Q: What does OFR2 give for Co2NiAl [P4/mmm, no. 123] (remark: doubtful: the cell and its end members may not have kept one structure)?
A: The mixing energy relative to Ni3Al and Co3Al in the Pm-3m structure is -0.882 meV atom⁻¹.

Q: What does DFT-r2SCAN give for Co5NiAl2 [I4/mmm, no. 139] (remark: doubtful: the cell and its end members may not have kept one structure)?
A: The mixing energy relative to Ni3Al and Co3Al in the Pm-3m structure is 10.31 meV atom⁻¹.